Computed values

| formula | symmetry | case | functional | electron effective mass [electron masses] |
|---|---|---|---|---|
| HfGeSi2O8 | P3m1 | at 1.5 GPa | DFT (r2SCAN) | 0.62 |